First-principles data

Compound & System & Method & Remark & Result \\
\hline
4H-SiC (P63mc) with O on 2.78% of the Si sites (1.3×10²¹ cm⁻³) & periodic array of neutral dopants, site beside 4 C (hexagonal), at the undoped r2SCAN lattice, site symmetry m, no spin-orbit coupling & LAK on r2SCAN geometries & not checked against measurements; another form is close in energy, and other methods may prefer it & energy shift on doping of the lowest component of the split valence band maximum in the minority-spin channel -0.398 eV; host VBM character of the lowest VBM-derived minority-spin level 10 %; doping-induced shift of the second-lowest level of the split valence band edge (minority spin) -0.116 eV; minority-spin spectral weight of the second-lowest level of the split valence band edge 8 %; shift on doping of the third-lowest level into which the valence band edge splits, minority spin 0.023 eV; minority-spin spectral-weight fraction of the third-lowest VBM-derived level 39 % \\
Ge-doped InGaZnO₄ (R3m, 25% of Zn sites substituted, 3.1×10²¹ cm⁻³) & host crystal with unmixed Ga and Zn layers at its undoped r2SCAN lattice constants, regularly spaced neutral dopants on sites with mirror symmetry only, without spin-orbit effects & LAK on r2SCAN geometries & not checked against measurements; the host is distorted throughout the cell; the valence band edge is ill-defined & energy shift upon doping of the lowest component of the split valence band maximum -1.256 eV; SW of the lowest VBM sublevel 9 %; doping-induced shift of the second-lowest VBM-derived level -0.401 eV; share of the valence-band-edge spectral weight in the second-lowest split level 11 %; energy shift with doping of the third-lowest level split from the valence band edge 0.035 eV; spectral weight of the third-lowest level into which the valence band edge splits 10 % \\
crystalline AlSb (F-43m) containing 6.25 Cd_Al impurities per hundred Al sites (1.1×10²¹ cm⁻³) & ordered neutral dopants, r2SCAN+rVV10 lattice parameters of the pristine host, spin-orbit coupling neglected & LAK on r2SCAN geometries & not checked against measurements & energy shift upon doping of the lowest component of the split valence band maximum -0.656 eV; SW of the lowest VBM sublevel 9 %; doping-induced shift of the second-lowest VBM-derived level 0.186 eV; share of the valence-band-edge spectral weight in the second-lowest split level 88 % \\
heavily lead-doped 4H-SiC (P6_3mc) with 1.56% carbon-site substitution (7.6×10²⁰ cm⁻³) & ordered array of neutral impurities on hexagonal (h) sites, 4 nearest-neighbor Si, pure host's r2SCAN lattice, local symmetry 3m, spin-orbit coupling neglected & TASK on r2SCAN geometries & not checked against measurements; another form is close in energy, and other methods may prefer it & energy shift upon doping of the lowest component of the split valence band maximum -0.138 eV; SW of the lowest VBM sublevel 82 %; doping-induced shift of the second-lowest VBM-derived level 1.224 eV; share of the valence-band-edge spectral weight in the second-lowest split level 13 % \\
O-doped Si (Fd-3m, 7.7×10²⁰ cm⁻³, 1.56 at.% substitutional O) & periodically arranged neutral dopants, cell fixed to the undoped r2SCAN one, site point group mm2, spin-orbit interaction omitted & LAK on r2SCAN geometries & not checked against measurements & energy shift upon doping of the lowest component of the split valence band maximum -0.143 eV; SW of the lowest VBM sublevel 53 %; doping-induced shift of the second-lowest VBM-derived level 0.044 eV; share of the valence-band-edge spectral weight in the second-lowest split level 30 %; energy shift with doping of the third-lowest level split from the valence band edge 0.901 eV; spectral weight of the third-lowest level into which the valence band edge splits 9 % \\
ZnSe (F-43m) with Cu on 6.25% of the Zn sites (1.4×10²¹ cm⁻³) & periodic array of neutral dopants, at the undoped r2SCAN lattice, no spin-orbit coupling & TASK on r2SCAN geometries & not checked against measurements; its carriers are neither clearly free nor bound; the valence band edge is ill-defined & energy shift on doping of the lowest component of the split valence band maximum in the minority-spin channel -0.426 eV; host VBM character of the lowest VBM-derived minority-spin level 28 %; doping-induced shift of the second-lowest level of the split valence band edge (minority spin) 0.396 eV; minority-spin spectral weight of the second-lowest level of the split valence band edge 70 % \\
Si (Fd-3m) with Be on 3.12% of the Si sites (1.5×10²¹ cm⁻³) & periodic array of neutral dopants, at the undoped r2SCAN lattice, no spin-orbit coupling & r²SCAN & not checked against measurements & energy shift upon doping of the lowest component of the split valence band maximum -0.811 eV; SW of the lowest VBM sublevel 8 %; doping-induced shift of the second-lowest VBM-derived level 0.332 eV; share of the valence-band-edge spectral weight in the second-lowest split level 91 % \\
cubic BN (F-43m) with Zn at 1.56% of the B positions and a dopant density of 1.3 × 10²¹ /cm³ & periodically doped with neutral impurities, r2SCAN cell parameters from before doping, excluding SOC & LAK on r2SCAN geometries & not checked against measurements; its carriers are neither clearly free nor bound; the valence band edge is ill-defined & dopant-induced shift ΔE of the lowest-lying sublevel of the majority-spin valence-band edge -0.349 eV; majority-spin spectral weight of the lowest VBM sublevel 40 %; doping-induced shift of the second-lowest level of the split valence band edge (majority spin) 0.266 eV; spectral weight of the second-lowest-energy component of the split valence band maximum in the majority-spin channel 56 % \\
bulk ZnSe (F-43m) in which 3.12% of the selenium sites are occupied by antimony (impurity density 6.9×10²⁰ cm⁻³) & neutral dopants in a periodic supercell, lattice constants fixed at the undoped r2SCAN values, -43m site symmetry, without SOC & TASK on r2SCAN geometries & not checked against measurements; another form is close in energy, and other methods may prefer it; its carriers are neither clearly free nor bound; the valence band edge is ill-defined & energy shift on doping of the lowest component of the split valence band maximum in the minority-spin channel -0.221 eV; host VBM character of the lowest VBM-derived minority-spin level 56 %; doping-induced shift of the second-lowest level of the split valence band edge (minority spin) 0.525 eV; minority-spin spectral weight of the second-lowest level of the split valence band edge 43 % \\
Ia-3 phase of In₂O₃ with niobium incorporated at 1.56% of its indium sites (4.8×10²⁰ dopants per cm³) & periodically repeated neutral dopants, site with 6 O neighbors and point symmetry 2, r2SCAN lattice constants of the pristine host, no SOC & TASK on r2SCAN geometries & not checked against measurements & energy shift upon doping of the lowest component of the split valence band maximum -0.212 eV; SW of the lowest VBM sublevel 19 %; doping-induced shift of the second-lowest VBM-derived level -0.003 eV; share of the valence-band-edge spectral weight in the second-lowest split level 76 % \\
Si (Fd-3m) with Mn on 1.56% of the Si sites (7.7×10²⁰ cm⁻³) & periodic array of neutral dopants, at the undoped r2SCAN lattice, site symmetry -43m, no spin-orbit coupling & LAK on r2SCAN geometries & not checked against measurements; the valence band edge is ill-defined & dopant-induced shift ΔE of the lowest-lying sublevel of the majority-spin valence-band edge -0.298 eV; majority-spin spectral weight of the lowest VBM sublevel 62 %; doping-induced shift of the second-lowest level of the split valence band edge (majority spin) 0.812 eV; spectral weight of the second-lowest-energy component of the split valence band maximum in the majority-spin channel 35 % \\
bulk SiGe (F-43m) in which 3.12% of the silicon sites are occupied by manganese (impurity density 7.3×10²⁰ cm⁻³) & ordered alloy phase, periodic dopants in the neutral charge state, undoped r2SCAN lattice vectors, spin-orbit effects omitted & r²SCAN & not checked against measurements; its carriers are neither clearly free nor bound; the valence band edge is ill-defined & dopant-induced shift ΔE of the lowest-lying sublevel of the majority-spin valence-band edge -0.402 eV; majority-spin spectral weight of the lowest VBM sublevel 47 %; doping-induced shift of the second-lowest level of the split valence band edge (majority spin) 0.587 eV; spectral weight of the second-lowest-energy component of the split valence band maximum in the majority-spin channel 50 % \\